Simulation summary

Formula  Space group  Case  Functional  Result  expt.
rhombohedral Li₂PtOsO₆  R3̄, no. 148  -1% (0001) biaxial strain  MACE-MPA-0 (machine-learned potential)  average volume per atom 10 Å^3/atom  -
orthorhombic SnOHCl  Pmm2, no. 25  -  BLYP  calculated minimum direct energy gap 1.553 eV  -
cubic GaP  -  -  GFN1-xTB (tight binding)  empirical Vickers hardness estimate 5.912 GPa; polycrystalline longitudinal sound velocity 5.708 km s⁻¹; aggregate shear-wave velocity VS 3.248 km s⁻¹; θD from the mean sound velocity 380.6 K  microindentation hardness 9.2 GPa (300 K), longitudinal speed of sound 6.32 km/s (298 K), transverse speed of sound 3.75 km/s, Debye temperature 450 K (zincblende, 0 K)
trigonal ordered Si₀.₅Ge₀.₅  P3m1, no. 156  -  vdW-DF2  average volume per atom 24 Å^3/atom  -
monoclinic Bi₄SSeTe₄  C2/m, no. 12  pressurized to 2 GPa  LDA  average volume per atom 30 Å^3/atom  -
monoclinic ScB₄Al₃N₈  Pm, no. 6  -  PET-OMAD-S+D3(BJ) (machine-learned potential)  formation energy from the elements -1.2 eV atom⁻¹  -
PbAsO3  Fm-3m  -  MACE-MPA-0 (machine-learned potential)  average volume per atom 13 Å^3/atom  -
cubic Li₁₆EuAl₁₂  I4̄3m, no. 217  -  PBE+U  average volume per atom 18 Å^3/atom  -